We ran DD-PBE0 on HSE06 geometries on the B$_{\mathrm{Si}}$–F$_{\mathrm{i}}$ center in 4H-SiC (4H polytype, charge -1, spin 1/2, on the quasi-cubic site of Si, about C1 symmetry, nucleus: Si with 4 C at 1.83 to 1.91 Å, 1.83 Å from the atom with the most spin) (remark: this charge is never the stable one; the isotropic part lacks core polarization) and found that its isotropic ²⁹Si hyperfine coupling a is -28.1 MHz and its axial ²⁹Si hyperfine coupling b (A∥ = a + 2b) is -0.96 MHz.
When the Al$_{\mathrm{Si}}$–K$_{\mathrm{i}}$ center in quartz (SiO$_{2}$) in No. 154 (charge +1, spin 1/2, about C1 symmetry, nucleus: Si with 4 O at 1.60 to 1.63 Å, 3.47 Å from the atom with the most spin) is calculated with r²SCAN on HSE06 geometries (remark: HSE06, which gave the structure, may spread the hole too far; the isotropic part lacks core polarization), the isotropic ²⁹Si hyperfine coupling a is 14.4 MHz and the axial ²⁹Si hyperfine coupling b (A∥ = a + 2b) is 0.42 MHz.
We ran hybrid DFT (HSE06) on the V$_{\mathrm{Si}}$–Li$_{\mathrm{i}}$ center in Si (charge +1, spin 1, about C3v symmetry, nucleus: Si with 3 Si at 2.32 to 2.35 Å and 1 Li at 2.48 Å, with the most spin, mean of 3 alike) (remark: the isotropic part lacks core polarization) and found that its isotropic ²⁹Si hyperfine coupling a is -45.0 MHz and its axial ²⁹Si hyperfine coupling b (A∥ = a + 2b) is -24.2 MHz.
We ran DD-PBE0 on HSE06 geometries on the La$_{\mathrm{Zr}}$–La$_{\mathrm{Zr}}$ center in zircon-type ZrSiO$_{4}$ (charge +2, spin 2, about C2 symmetry, nucleus: Si with 4 O at 1.60 to 1.65 Å, 1.65 Å from the atom with the most spin, mean of 2 alike) (remark: the defect's images may have set the spin's place; the isotropic part lacks core polarization) and found that its isotropic ²⁹Si hyperfine coupling a is 6.84 MHz and its axial ²⁹Si hyperfine coupling b (A∥ = a + 2b) is -0.28 MHz.
We ran hybrid DFT (HSE06) on Rh$_{\mathrm{Si}}$ in beta-Si$_{3}$N$_{4}$ (charge -2, spin 3/2, about Cs symmetry, nucleus: Si with 4 N at 1.64 to 1.76 Å, 3.08 Å from the atom with the most spin, mean of 2 alike) (remark: the isotropic part lacks core polarization) and found that its isotropic ²⁹Si hyperfine coupling a is -4.17 MHz and its axial ²⁹Si hyperfine coupling b (A∥ = a + 2b) is 0.45 MHz.
We ran DD-PBE0 on HSE06 geometries on La on Hf's site next to interstitial H in HfSiO4 in I41/amd (charge +1, spin 1/2, about C1 symmetry, nucleus: Si with 4 O at 1.61 to 1.66 Å, 2.83 Å from the atom with the most spin) (remark: the defect's images may have set the spin's place; the isotropic part lacks core polarization) and found that its isotropic ²⁹Si hyperfine coupling a is 13.2 MHz and its axial ²⁹Si hyperfine coupling b (A∥ = a + 2b) is -0.56 MHz.
We ran DD-PBE0 on HSE06 geometries on Co$_{\mathrm{Si}}$ in zinc blende Si$_{0.5}$Ge$_{0.5}$ in No. 216 (an ordered alloy, charge -2, spin 3/2, about Td symmetry, nucleus: Si with 4 Ge at 2.39 to 2.41 Å, 3.92 Å from the atom with the most spin, mean of 12 alike) (remark: rough, as it's sensitive to the k-mesh; the isotropic part lacks core polarization) and found that its isotropic ²⁹Si hyperfine coupling a is -6.32 MHz and its axial ²⁹Si hyperfine coupling b (A∥ = a + 2b) is -0.75 MHz.